Formula	Case	Method	Remark	Result
wurtzite CoO(0001) with 5.7 bridging OH per nm² (a model of cobalt's native oxide)	reaction RuCp2 → Ru(C5H5)* + C5H5* (RuCp2 = bis(cyclopentadienyl)ruthenium), 1.40 nm² cell, gas at 10 Pa	transition-state theory on HSE06-D3(BJ)//r²SCAN+rVV10	r2SCAN+rVV10 missed its lab check on sticking probabilities; a lower path may exist; the saddle covers only part of the step; with estimated vibrations	log10 of the first-order rate constant for reaction of the adsorbed species, in s⁻¹, at 250 °C -10.7
surface reaction *SiO → *O + *Si on the Mo(110) surface already carrying 10.7 oxygen atoms per nm²	A = 1.12 nm²	optB88-vdW//rev-vdW-DF2	not checked against measurements; the layer has a lower arrangement that the search missed	ΔE of reaction with adsorbates at infinite separation -0.26 eV
gas-phase dissociative ionization e⁻ + Zr(MeCp)2Me(OMe) → Zr(MeCp)Me(OMe) + MeCp⁺ + 2 e⁻	-	PBE0-D3(BJ)//ωB97X-D3(BJ)	not checked against measurements; a ground state's spin is unsure	thermochemical threshold E_th(0 K) 11.70 eV
bimolecular gas-phase abstraction step SiCl₃ + SiHCl₃ → SiCl₄ + SiHCl₂	-	PW6B95-D3(BJ)//ωB97X-D3(BJ)	-	Δ_rH(298 K) 6.5 kJ/mol
polar orthorhombic (Pca21) ZrO2 with Y on 6.25% of the cation sites and compensating vacancies on 1.56% of the O sites	(111) film at -1% biaxial strain, one quasi-random Zr30Y2O63 cell, single domain, axis 1 the long one and 3 along the polarization as counted from fluorite	r²SCAN+rVV10	not checked against measurements	piezoelectric charge constant d33,f of a clamped film, perpendicular to the film plane -2.76 pm/V
BH₂OC(CH₃)(CHC(CH₃)(O))* → acac* + BH₂* on Rh(211)	acac: acetylacetonate	rev-vdW-DF2	not checked against measurements	ΔE of reaction with adsorbates at infinite separation 0.04 eV
uncovered (0001) face of ruthenium	surface Ru atom (bonded to 9 Ru, and to N of the adsorbate; 0.1 Å above the adsorbate-free surface's top heavy atom) beside reacted N2O (split into N2 (on Ru) and O (on Ru)), areal coverage of 0.99 per square nanometer	r²SCAN ΔSCF on r²SCAN+rVV10 geometries	other products may be lower	Ru 3d5/2 core-electron binding energy (CEBE) from E_F on a scale anchored to one measured line 279.94 eV; Ru 3d5/2 binding energy shift relative to the substrate peak -0.05 eV; Ru 3d5/2 initial-state shift vs. the substrate line -0.11 eV; final-state contribution to the Ru 3d5/2 core-level shift relative to the substrate peak 0.06 eV
CHC adsorbed on Co/Si-terminated CoSi₂(110)	A = 1.21 nm²	RPBE//rev-vdW-DF2	not checked against measurements; the surface itself rearranges	E_f per adsorbate at 13.2 nm⁻² (average, referenced to CH₄(g) and H₂(g)) 4.68 eV